Calculated properties

The recoil ejection of SiF from the surface of β-Si3N4(0001) with 6.0 NH2 and 6.0 NH per nm², then modified (NH2 replaced by F: 0.7 per nm²) (kick along the outward normal to the group SiF as a whole, which has 3 Si-N bonds to the surface and whose Si lies 2.32 Å below the highest atom, 1.50 nm² cell at 0 K, one trajectory after a recoil of 21.81 eV) was studied in r2SCAN molecular dynamics, where its upward displacement of the SiF after 62.81 fs equals 3.53 Å, its upward displacement of the SiF after 82.31 fs equals 4.01 Å, its upward displacement of the SiF after 110.78 fs equals 4.50 Å and its upward displacement of the SiF after 145.65 fs equals 5.00 Å.